First-principles data

With HSE06, we obtain for a peroxide defect formed by hole self-trapping (charge state +2) in amorphous In-Ga-Zn-O (In:Ga:Zn = 2:3:1) (on atoms within a few Å of an O site at the top of the valence band, originally bonded to Ga at 1.86 Å, Zn at 1.88 Å, In at 2.06 Å) (remark: a learned potential made the glass; not checked against measurements, and a related check on crystals missed; a single hole may be bound too weakly; one site in one model; includes a lasting rearrangement of the glass; a lower form of another sort isn't counted) an effective correlation energy U of -0.48 eV.
With LAK on r2SCAN geometries, we obtain for a Zn atom (bonded to 4 O; 3.58 Å from the defect) at an O vacancy (charge +2; the missing O was bonded to 1 In, 1 Ga and 2 Zn; nearest metals Zn at 1.7 Å, In at 2.3 Å, Ga at 2.5 Å, Zn at 3.1 Å and Zn at 3.3 Å) in amorphous In-Ga-Zn oxide (In:Ga:Zn = 1:1:2) (remark: such values missed their lab check; a learned potential made the glass; includes a lasting rearrangement of the glass) a ⁶⁷Zn NMR quadrupolar coupling parameter C_Q of 24.7 MHz.
Calculations on an In atom (neighbours O at 2.12, 2.15, 2.19, 2.20, 2.22 and 2.35 Å; nearest metal Zn at 2.92 Å) in non-crystalline In–Ga–Zn oxide with [In]:[Ga]:[Zn] = 2:2:1 (defect-free, quenched sample 3) with LAK ΔSCF on r2SCAN geometries (remark: not checked against measurements; a learned potential made the glass) yield an EB(In 3d) − ⟨EB(In 3d, defect-free film)⟩ of -0.27 eV.
Calculations on the gas-phase dissociative ionization e⁻ + CoOBr2 → CoOBr + Br⁺ + 2 e⁻ with ωB97M-V//ωB97X-D3(BJ) (remark: not checked against measurements; the double hybrid and the other functionals disagree) yield a thermochemical threshold at 0 K of 12.73 eV.
Calculations on a single gas-phase pair of neutral Rb and Ag atoms (lowest electronic state found, head-on collision, by centre-of-mass energy) with scalar-relativistic LDA (remark: not checked against measurements) yield a distance of closest approach at 1 eV of 2.033 angstrom, a distance of closest approach at 3 eV of 1.898 angstrom, a distance of closest approach at 10 eV of 1.671 angstrom, a distance of closest approach at 30 eV of 1.426 angstrom, a distance of closest approach at 100 eV of 1.147 angstrom and a distance of closest approach at 300 eV of 0.912 angstrom.
Calculations on the gas-phase ligand exchange Pt(MeCp)(CH3)3 + AlH3 → PtH(MeCp)(CH3)2 + AlH2(CH3) with PBE0-D3(BJ)//ωB97X-D3(BJ) (remark: not checked against measurements) yield an enthalpy change at 298 K from the separated reactants to the singlet activated complex of step 2 of 2 of -34.5 kJ/mol.
Calculations on Nb in place of Hf at the 180° domain wall on (100) in polar orthorhombic (Pca21) HfO2 (with the tetragonal pattern kept and the polar layers in register, charge +1, defect at (0, 0, 0) of the non-polar parent's cell, one defect per 51 Å² of wall, wall moving with oxygen staying in its cation tetrahedron) with PBEsol on r2SCAN+rVV10 geometries (remark: not checked against measurements; the fixed cell favours places midway through a step; depends on the cell's width; uncorrected for its images' field, which can attract the wall) yield a domain-wall step barrier through the defect, easier direction of 0.512 eV, a domain-wall step barrier through the defect, harder direction of 0.514 eV, an overall barrier to wall passage through the defect, lower-barrier direction of 0.512 eV and an overall migration barrier of the domain wall past the defect in the harder direction of 0.514 eV.
With B2GP-PLYP-D3(BJ)//ωB97X-D3(BJ), we obtain for the gas-phase dissociation SnH2(OMe)2 → SnH(OMe)2 + H (remark: not checked against measurements) a bond dissociation energy at 0 K of 2.99 eV.
With rev-vdW-DF2 on r2SCAN+rVV10 geometries, we obtain for the reaction Si-H + HF → Si-F + H2 of one molecule with one Si-H bond in a-SiCN:H with 21 at.% H (modeled as Si46N32C26H28) (at one 1.47 Å bond picked for a low transition state, with the attacked Si bonded to 1 H, 2 N and 1 C, and the leaving H to 1 Si) (remark: barely checked against measurements; the glass is a bond-switching model; other bonds change too; this glass's gap and easiest reactions may be those of defects; probably about 0.2 eV too low, to judge by coupled cluster on molecules; the highest of 3 saddles; the H passes by way of another atom; a higher saddle may lie on the way) a saddle-point energy (isolated molecule + pristine glass taken as zero) of 0.56 eV and an activation energy relative to the molecule's lowest-energy state next to the bond of 0.65 eV.
With ωB97M-V//r2SCAN+rVV10, we obtain for the reaction O-H* + O-SiH(NMe2)2* → (O)2SiH(NMe2)* + HNMe2 (later ligand exchange; following O-H* + SiH(NMe2)3 → O-SiH(NMe2)2* + HNMe2; the grafted Si is bonded to one O of the surface) on amorphous SiO2 surface with an OH density of 4.1 nm⁻² (1.45 nm² cell) (remark: not checked against measurements; one patch of a glass that a learned potential made) a net reaction energy to the desorbed, separated products of 0.25 eV, a reaction energy to the adsorbed products, before desorption of -0.16 eV and a ΔE_des of the gaseous product of 0.42 eV.
With harmonic transition-state theory on optB88-vdW//rev-vdW-DF2, we obtain for splitting of Zn(C2H5)2* into Zn(C2H5)* and C2H5* on the (110) face of molybdenum with preadsorbed fluorine at 10.7 × 10¹⁴ cm⁻² (1.12 nm² cell) (remark: the same calculation in rev-vdW-DF2 missed its lab check on clean surfaces' barriers; the layer has a lower arrangement that the search missed; the layer rearranges into a higher form than its reference, and a lower one may exist; no saddle, as the path falls straight to the products; may be too fast, as any rise to the separated fragments isn't counted) a log10 of the unblocked reaction probability per gas-surface encounter at 300 °C (no blocking by the layer) of 0.0.
Calculations on a slab model of the monoclinic ZrO2 (-101) surface (P21/c, free-standing, 4 cation layers) (bare) with r2SCAN+rVV10 (remark: not checked against measurements; the film left that phase as it relaxed, and what it became depends on the search) yield a mean bond length in cation plane 1 from each surface, averaged over both sides of 2.058 angstrom and a mean bond length in cation plane 2 from each surface, averaged over both sides of 2.170 angstrom.
With rev-vdW-DF2, we obtain for MoF6 on Si-terminated tetragonal MoSi2(112) with 7.3 preadsorbed H atoms per nm² (1.24 nm² cell) (remark: this method missed its lab check on clean surfaces; the surface itself rearranges; the layer rearranges into a higher form than its reference, and a lower one may exist; a ligand has nearly left the adsorbed molecule) an adsorption energy, with more negative values meaning stronger binding of -1.71 eV and a shift in adsorption energy vs. the clean surface (positive if weaker) of 0.75 eV.
Calculations on the gas-phase silylation Ti(N(CH3)2)2Cl2 + SiH4 → Ti(N(CH3)2)2(SiH3)Cl + HCl with transition-state theory with Eckart tunneling on ωB97M-V//ωB97X-D3(BJ) (remark: not checked against measurements) yield a log₁₀ of the rate coefficient in cm³ molecule⁻¹ s⁻¹ at 100 °C in the high-pressure limit of -41.7, a log₁₀ of the rate coefficient in cm³ molecule⁻¹ s⁻¹ at 200 °C in the high-pressure limit of -35.7, a log₁₀ of the rate coefficient in cm³ molecule⁻¹ s⁻¹ at 300 °C in the high-pressure limit of -31.8 and a log₁₀ of the rate coefficient in cm³ molecule⁻¹ s⁻¹ at 400 °C in the high-pressure limit of -29.0.
Calculations on the gas-phase reaction Sb(OMe)3 + H2O → Sb(OH)(OMe)2 + MeOH with PBE0-D3(BJ) (remark: not checked against measurements; the barrier from the reactants' complex may be much higher) yield an enthalpy of activation, ΔH‡, at T = 298 K for a single step, with separated reactants as the zero of enthalpy of 29.3 kJ/mol and an entropy of activation at 298 K and 1 bar (elementary step, from separated reactants) of -162 J/(mol K).
Calculations on a free-standing (10-10) film of 6 cation layers cut from wurtzite (P63mc) AlN (bare) with PBEsol on r2SCAN+rVV10 geometries (remark: not checked against measurements) yield a specific surface energy (mean of both faces) of 2.35 J m⁻², an energy referenced to the bulk hexagonal wurtzite (P63mc) crystal of 377.6 meV per cation and an absolute electrostatic potential energy difference between the vacuum regions on either side of the slab of 0.00 eV.